DFT results

Q: What does HSE06+BSE give for 2H-SnS2 (P-3m1)?
A: The binding energy of the first direct exciton is 0.434 eV.

Task: estimate the HSE06+BSE result for C12H10Cl2HgN2O4 (P-1) (P = 2 GPa).
Answer: binding energy of the first direct exciton 0.921 eV

Task: estimate the HSE06+BSE result for n-decane (C10H22) (P = 2 GPa).
Answer: binding energy of the first direct exciton 1.510 eV, excitation energy of the lowest-lying bright excitonic state 7.178 eV and real part of the complex refractive index at 589 nm with excitonic effects 1.761

Task: estimate the HSE06+BSE result for fcc argon (+1.6% biaxial (111) strain at constant perpendicular cell length).
Answer: binding energy of the first direct exciton 2.519 eV, excitation energy of the lowest-lying bright excitonic state 7.639 eV and real part of the complex refractive index at 589 nm with excitonic effects 1.387
Measurements on Ar (solid, Fm-3m) find an exciton binding energy of 2.36 eV (depends on the exciton model applied). Measurements on unstrained Ar (solid, Fm-3m) find a refractive index of 1.29 (at 488 nm, 60 K).

Task: estimate the HSE06+BSE result for BaMg2O3 (Immm).
Answer: binding energy of the first direct exciton 0.508 eV and real part of the complex refractive index at 589 nm with excitonic effects 2.017

Q: What does HSE06+BSE give for K2Zr2O5 (C2/m)?
A: The binding energy of the first direct exciton is 1.055 eV, the spectral reflectance at 589 nm is 8.615 % and the refractive index at 589 nm is 1.831.

Q: What does G0W0+BSE give for MgCd2Cl6 (C2/m) (in the unit cell of MgZn2Cl6)?
A: The binding energy of the first direct exciton is 0.663 eV and the real part of the complex refractive index at 589 nm with excitonic effects is 1.960.

Q: What does G0W0+BSE give for RbCuF6 (R-3)?
A: The binding energy of the first direct exciton is 3.817 eV and the excitation energy of the lowest-lying bright excitonic state is 2.144 eV.

Task: estimate the HSE06+BSE result for Li4HF3 (Pm-3m).
Answer: binding energy of the first direct exciton 1.663 eV, excitation energy of the lowest-lying bright excitonic state 6.963 eV and real part of the complex refractive index at 589 nm with excitonic effects 1.597

Q: What does HSE06+BSE give for RbTaBr6 (R-3m)?
A: The binding energy of the first direct exciton is 1.865 eV and the excitation energy of the lowest-lying bright excitonic state is 1.987 eV.

Task: estimate the HSE06+BSE result for NaLi3O4 (P-1) (ordered, space group P-1, 56% unlike pairs) (remark: doubtful: the cells may differ in a second way, such as a distortion that only some of them made, so their differences needn't come from the stated change).
Answer: binding energy of the first direct exciton 3.178 eV

Q: What does HSE06+BSE give for pseudobrookite Sc2TiO5?
A: The binding energy of the first direct exciton is 0.903 eV, the excitation energy of the lowest-lying bright excitonic state is 4.104 eV and the real part of the complex refractive index at 589 nm with excitonic effects is 2.189.

Q: What does HSE06+BSE give for krypton (Fm-3m) (P = 2 GPa)?
A: The binding energy of the first direct exciton is 1.207 eV, the excitation energy of the lowest-lying bright excitonic state is 7.644 eV and the real part of the complex refractive index at 589 nm with excitonic effects is 1.627.
Measurements on Kr (fcc, Fm-3m) at ambient pressure find an exciton binding energy of 1.53 eV (Wannier series Rydberg from n>1 states; n=1 exciton deviates, exciton series spectra). Measurements on Kr (solid, Fm-3m) at ambient pressure find a refractive index of 1.367 (at 589 nm, 67 K).

Q: What does HSE06+BSE give for CsAgC2 (P42/mmc)?
A: The binding energy of the first direct exciton is 0.927 eV, the spectral reflectance at 589 nm is 12.27 % and the refractive index at 589 nm is 2.078.

Task: estimate the HSE06+BSE result for indium niobate (C2/c).
Answer: binding energy of the first direct exciton 0.526 eV, spectral reflectance at 589 nm 15.30 % and refractive index at 589 nm 2.285

Q: What does HSE06+BSE give for CdI2-type SiS2 (P-3m1)?
A: The binding energy of the first direct exciton is 0.304 eV.